When SrBeSi in P63/mmc is calculated with r2SCAN meta-GGA, the shear modulus μ is 51 GPa and the Young's modulus (Y) is 118 GPa.
We ran r2SCAN+rVV10 on TiMoCo2Ge2 in Pmn21 and found that its shear modulus μ is 94 GPa and its Young's modulus (Y) is 243 GPa.